Simulation summary

[r²SCAN] AgZnInSe3 in Cm: highest zone-centre vibration of the computed cell = 229.1 cm⁻¹
[PBEsol+DMFT] PdSnF6 in R-3, -0.75% equibiaxial strain in (0001): largest lasting moment of a d shell in the paramagnet = 1.848 μB, largest instantaneous moment of a d shell = 1.887 μB
[GGA-PBEsol] Pd2AgAl in P4/mmm: bulk modulus = 159 GPa
[BEEF-vdW] Cs2Rb2BeAsP in R3m: energy of formation = -0.39 eV/atom
[PET-MAD-S 1.6 (machine-learned potential)] FeSi-type PdAl, biaxially strained by +2% in the (001) plane, cell otherwise fixed: energy relative to the unstrained cell = 10.75 meV/atom, mean in-plane stress, positive in tension = 5.728 GPa
[HSE06] B2NP in Pmn2_1, applied [100]–[010] shear of +5.4%: computed smallest direct gap = 1.545 eV
[r²SCAN] NaBaNb2O6 in P4/mmm: density of states within about 0.2 eV of the Fermi level = 0.182 states/eV per atom
[r²SCAN] Cd5Sn3Se8 in R-3m, -1.5% biaxial strain in the (0001) plane: density of states within about 0.4 eV of the Fermi level = 0.135 states/eV per atom, energy relative to the unstrained cell = 3.366 meV/atom, mean in-plane stress, positive in tension = -1.486 GPa
[HSE06] NaYRuH6 in F-43m: bulk modulus = 72 GPa
[vdW-DF2] Lu2PdAg in P4/mmm: computed band gap = 0.00 eV
[vdW-DF-cx] Ir5Al3 in Cmmm, constrained to the Pt5Al3 lattice: density of states within about 0.2 eV of the Fermi level = 0.834 states/eV per atom
[optB86b-vdW] CuInPd in P21/m (remark: doubtful: it includes the strain energy of another functional's geometry): energy of formation = -0.28 eV/atom